Calculated properties

Task: estimate the r2SCAN on r2SCAN+rVV10 geometries result for a free-standing HfO2 slab (parent phase: antipolar orthorhombic Pbca, orientation: (001), cation layers: 6) (hkl with respect to a = 10.0 Å, b = 5.2 Å, c = 5.0 Å, bare surfaces, 1 Ti on Hf sites per 52 Å² supercell, dopants in cation layer 2 from the surface) (remark: not checked against measurements).
Answer: solution energy E_sol referenced to rutile-phase TiO2 and monoclinic HfO2 0.300 eV per Ti and change in the vacuum level difference across the slab relative to the undoped slab (surface closer to the dopants minus surface farther away) -0.20 eV